DFT results

NTa3Zn3 (#227) by DFT (r2SCAN) → computed band gap 0.0 eV
Mg2MnO3 (#164) by r2SCAN+U → computed band gap 3.2 eV
F8HfV2 (#12) by r2SCAN+U → computed band gap 2.6 eV
GaIn3N4 (#8) by hybrid DFT (HSE06) → computed band gap 1.0 eV
Ba2F8Ru (#12) by hybrid DFT (HSE06) → computed band gap 2.8 eV
YAm3Ti4O12 (P1) by r2SCAN+U → computed band gap 0.0 eV
BiF6Ni (#149) by r2SCAN+U → computed band gap 0.0 eV
AgGe2Pd8 (#71) by DFT (r2SCAN) → computed band gap 0.0 eV